Simulation summary

amorphous Zr62Cu38 | r2SCAN meta-GGA (remark: a learned potential made the glass) | Kubo-Greenwood resistivity at 300 K 163 μΩ cm
amorphous 50PbO·50TeO2 | r2SCAN+rVV10 (remark: a learned potential made the glass; this method failed its lab check; its conductivities tend to be low) | Allen-Feldman thermal conductivity (100 K) 0.234 W/(m K) | Allen-Feldman thermal conductivity (150 K) 0.286 W/(m K) | Allen-Feldman thermal conductivity (200 K) 0.321 W/(m K) | Allen-Feldman thermal conductivity (250 K) 0.346 W/(m K) | Allen-Feldman thermal conductivity (400 K) 0.386 W/(m K) | Allen-Feldman thermal conductivity (500 K) 0.398 W/(m K)
amorphous 83SiO2·17ZrO2 | r2SCAN with HSE06's shift (remark: a learned potential made the glass) | calculated Tauc gap 5.982 eV | refractive index at 633 nm 1.564
amorphous Mo42Cu36Al22 | r2SCAN meta-GGA (remark: a learned potential made the glass; the alloy has partly unmixed) | density 8.05 g/cm³